* MoPb₂O₄ [P-42₁c, tetragonal]: r2SCAN+U magnetic moment 0.0 μ_B/atom
* Lu5YN6 [C2/m], temperature: 300, grain: 50: Boltzmann equation in r2SCAN r2SCAN BTE lattice thermal conductivity at 300 K, averaged over x, y and z 14.66 W/(m K), lattice contribution to the thermal conductivity along the least conducting axis at 300 K, calculated by solving the BTE with the r²SCAN functional 13.56 W/(m K), κph anisotropy ratio (max/min, 300 K, r2SCAN-BTE) 1.14, r2SCAN Boltzmann-equation mean phonon linewidth relative to frequency at 300 K 1.40 %, direction-averaged κL (r2SCAN, 300 K, 50 nm grains) 6.8 W/(m K)
* Ge2SeS [Pmn21]: r2SCAN+rVV10 ΔEf -0.2 eV per atom
* MgHgS2 [P-4m2], (001) surface: r2SCAN meta-GGA (remark: may be polar) specific surface energy 1.6 J m⁻²